First-principles data

The band of the Si-O stretch of O bonded to Hf and Si (mixed with the Hf-O stretch of O bonded to Hf and Si; one mode per cell) at the reacting site after the step O-H* + HfCp(NMe2)3 → O-Hf(C5H5)(NMe2)2* + HNMe2 on α-cristobalite SiO2(101) with 4.9 single silanols per nm² (1.6 nm² cell) was studied in rev-vdW-DF2 (remark: such values missed their lab check in r2SCAN+rVV10; the product may have lower forms), where its harmonic vibrational frequency equals 1023 cm-1.

Within r²SCAN+rVV10, the band of the bend of CH bonded to two C and Ru (the 2nd highest in wavenumber of 7 such; one mode per cell) at the reacting site after the step Ru(chd)(CO)3 → Ru(chd)(CO)2* + CO (chd = 1,3-cyclohexadiene) on hydroxylated α-Al2O3(0001) surface with 15.3 bridging OH groups per nm² (in-plane cell area of 1.4 nm²) (remark: such values missed their lab check in r2SCAN+rVV10; the product may have lower forms) is found to have a harmonic vibrational frequency of 1358 cm-1.